PBEsol predicts that the (11-20) surface of La2BiTe (space group R-3m) (4.6 Å film) has an electronic density of states near the Fermi level (within about 0.2 eV) of 0.777 states/eV per atom.
HSEsol+SOC gives the (11-20) surface of La2RhSe (space group R-3m) (4.1 Å film) an electronic density of states near the Fermi level (within about 0.2 eV) of 0.472 states/eV per atom.
vdW-DF3-opt1 predicts that the (001) surface of TaNb5Mo6 (space group Immm) (13.5 Å film) has an electronic density of states near the Fermi level (within about 0.2 eV) of 0.879 states/eV per atom.
PBEsol+D3(BJ) predicts that the (100) face of intermetallic BaMg$_{2}$AuZn (space group I4mm, No. 107) (9.0 Å thick) has an electronic density of states near the Fermi level (within about 0.2 eV) of 0.609 states/eV per atom.
HSE06 gives the (100) face of intermetallic VZnGa$_{2}$ (space group I$\bar{4}$m2, No. 119) (5.4 Å thick) an electronic density of states near the Fermi level (within about 0.2 eV) of 0.401 states/eV per atom, a spin polarisation near the Fermi level of -7.97 % and a maximum site-projected spin moment of 2.465 Bohr magnetons.
r2SCAN gives the (001) face of intermetallic Sr$_{2}$Pd$_{2}$In$_{3}$ (space group C2/m, No. 12) (20.9 Å thick) an electronic density of states near the Fermi level (within about 0.2 eV) of 0.487 states/eV per atom.
vdW-DF3-opt2 predicts that intermetallic Ti$_{3}$Ru$_{2}$Cu (space group P4/mmm, No. 123) has an electronic density of states near the Fermi level (within about 0.2 eV) of 0.721 states/eV per atom.
r2SCAN predicts that a sheet of HfBiTe (space group R-3m) (4 layers) has an electronic density of states near the Fermi level (within about 0.2 eV) of 0.414 states/eV per atom.
PBEsol gives the (010) surface of LaN2 (space group C2/c) (6.1 Å film) an electronic density of states near the Fermi level (within about 0.2 eV) of 0.537 states/eV per atom.
r2SCAN predicts that the (100) surface of RhCo2Ni (space group I4/mmm) (7.1 Å film) has an electronic density of states near the Fermi level (within about 0.2 eV) of 0.887 states/eV per atom, a spin polarisation near the Fermi level of -66.49 % and a maximum site-projected spin moment of 2.168 Bohr magnetons.
LDA gives the (010) face of ZrTiMo$_{2}$C$_{4}$ (zirconium titanium molybdenum carbide) (space group C2/m, No. 12) (7.7 Å thick) an electronic density of states near the Fermi level (within about 0.2 eV) of 0.592 states/eV per atom.
r2SCAN gives the (010) surface of CoNi2 (space group C2/c) (11.0 Å film) an electronic density of states near the Fermi level (within about 0.2 eV) of 1.054 states/eV per atom, a spin polarisation near the Fermi level of -69.93 % and a maximum site-projected spin moment of 2.130 Bohr magnetons.
r2SCAN predicts that the (10$\bar{1}$0) face of intermetallic WCr$_{2}$ (space group P6$_{3}$/mmc, No. 194) (12.4 Å thick) has an electronic density of states near the Fermi level (within about 0.2 eV) of 1.099 states/eV per atom.
PBEsol gives the (101) face of U$_{2}$BiN$_{2}$ (uranium bismuth nitride) (space group I4/mmm, No. 139) (7.4 Å thick) an electronic density of states near the Fermi level (within about 0.2 eV) of 1.775 states/eV per atom, a spin polarisation near the Fermi level of 92.81 % and a maximum site-projected spin moment of 1.300 Bohr magnetons.
HSE06 predicts that the (100) surface of Hf2Co2In (space group P4/mbm) (3.5 Å film) has an electronic density of states near the Fermi level (within about 0.2 eV) of 0.550 states/eV per atom.
r2SCAN+SOC predicts that the (100) face of HfFeP (hafnium iron phosphide) (space group Pnma, No. 62) (15.5 Å thick) has an electronic density of states near the Fermi level (within about 0.2 eV) of 0.628 states/eV per atom.